## product complex of the gas-phase reaction Ru(C2H5)Cp(CO)2 + Si(NH2)4 → Ru(NHSi(NH2)3)(C2H5)(CO)2 + CpH, singlet; second reactant: a molecular model of an amino group; surface modeled: silicon nitride
ωB97X-D3(BJ) results
H–C separation for the bond created by the reaction: 1.10 Å
MBO(H–C) for the bond formed during the reaction: 0.88

## intermediate of the gas-phase protolysis Ru(EtCp)(dmpd) + HCl → Ru(EtCp)Cl + Hdmpd, singlet, whose only reacting bonds are the old Ru-C and the new H-C; Hdmpd: 2,4-dimethyl-1,3-pentadiene, dmpd: 2,4-dimethylpentadienyl
ωB97X-D3(BJ) results
H–C separation for the bond created by the reaction: 1.24 Å
MBO(H–C) for the bond formed during the reaction: 0.59

## the transition state of the gas-phase protolysis Ir(MeCp)(chd) + HI → Ir(chd)I + MeCpH, singlet path; MeCpH: 1-methylcyclopentadiene, chd: 1,3-cyclohexadiene
ωB97X-D3(BJ) results
distance between the H and C atoms of the bond being made: 1.16 Å
Mayer bond index for the forming H-C bond: 0.76

## product complex for the gas-phase protonolysis reaction Ir(CH2CHCH2)(CO)3 + HI → IrI(CO)3 + CH3CHCH2, singlet
ωB97X-D3(BJ) results
H–C separation for the bond created by the reaction: 1.10 Å
MBO(H–C) for the bond formed during the reaction: 0.97

## reactant complex of the gas-phase reaction Hf(N(CH3)2)3Cp + Si(NH2)4 → Hf(NHSi(NH2)3)(N(CH3)2)3 + CpH, singlet; second reactant: a molecular model of an amino group; surface modeled: silicon nitride
ωB97X-D3(BJ) results
H–C separation for the bond created by the reaction: 3.13 Å
MBO(H–C) for the bond formed during the reaction: 0.00

## gas-phase silyl-transfer TS leading from the reactants Co(CH2CHCH2)(CO)3 and SiH4 to the products Co(SiH3)(CO)3 and CH3CHCH2, singlet path
ωB97X-D3(BJ) results
distance between the H and C atoms of the bond being made: 1.60 Å
Mayer bond index for the forming H-C bond: 0.29

## product complex of the gas-phase reaction CoCp2 + Si(OH)(NH2)3 → Co(OSi(NH2)3)Cp + CpH, doublet; second reactant: a molecular model of a silanol on nitride; surface modeled: silicon nitride
ωB97X-D3(BJ) results
H–C separation for the bond created by the reaction: 1.11 Å
MBO(H–C) for the bond formed during the reaction: 0.89

## gas-phase silyl-transfer TS leading from the reactants Pt(CH3)2(CO)2 and SiH4 to the products Pt(SiH3)(CH3)(CO)2 and CH4, singlet path, step 2 of 2
ωB97X-D3(BJ) results
H–C separation for the bond created by the reaction: 1.57 Å
MBO(H–C) for the bond formed during the reaction: 0.41

## transition state of the gas-phase reaction Hf(CH3O)3Cp + C6H5OH → Hf(OC6H5)(CH3O)3 + CpH, singlet path; second reactant: a molecular model of a phenolic hydroxyl; surface modeled: an oxidised carbon mask, or a resist
ωB97X-D3(BJ) results
distance between the H and C atoms of the bond being made: 1.32 Å
Mayer bond index for the forming H-C bond: 0.56

## initial adduct of Al(CH3)3 with B(OH)(OSiH3)2 in their gas-phase reaction to form Al(OB(OSiH3)2)(CH3)2 and CH4, singlet; second reactant: a molecular model of boron's hydroxyl; surface modeled: silica
ωB97X-D3(BJ) results
H–C separation for the bond created by the reaction: 2.04 Å
MBO(H–C) for the bond formed during the reaction: 0.10

## product complex of the gas-phase protolysis NiCp2 + CH3OH → Ni(CH3O)Cp + CpH, triplet
ωB97X-D3(BJ) results
H–C separation for the bond created by the reaction: 1.11 Å
MBO(H–C) for the bond formed during the reaction: 0.91

## reactant complex of the gas-phase reaction HfCpCl3 + C6H5OH → Hf(OC6H5)Cl3 + CpH, singlet; second reactant: a molecular model of a phenolic hydroxyl; surface modeled: an oxidised carbon mask, or a resist
ωB97X-D3(BJ) results
H–C separation for the bond created by the reaction: 3.31 Å
MBO(H–C) for the bond formed during the reaction: 0.00